Simulation summary

Q: What does MS2 give for LiNO3 (R-3c)?
A: The unit-cell parameter a is 4.679 Å and the lattice parameter c is 15.034 Å.
In the lab, it shows a = 4.692, c = 15.206 Å (calcite type (NaNO3 structure), hexagonal cell, 293 K).